Q: What does PBEsol give for the HP3-SiS2 (110) surface (8.0 Å thick film) (remark: doubtful: it includes the strain energy of another functional's geometry)?
A: The specific surface energy is 0.7 J/m^2.

Task: estimate the LDA result for the (10-10) surface of TaMoN2 (P-3m1) (4.9 Å film).
Answer: average distance from each atom to its closest neighbor 2.094 Å, separation of the film's two opposite outermost atomic planes 3.719 Å and shortest interatomic distance 2.080 Å

Q: What does HSE06 give for a nanosheet of trigonal GaInSeTe (No. 156) (3-layer-thick film) (remark: doubtful)?
A: The electron affinity (EA) is 4.2 eV.

Task: estimate the BLYP result for C54 TiSi2 (No. 70) (remark: doubtful: it includes the strain energy of another functional's geometry).
Answer: heat of formation -0.2 eV atom⁻¹
Experiment gives TiSi2 (Fddd) a formation enthalpy of -42.9 kcal/mol (298 K).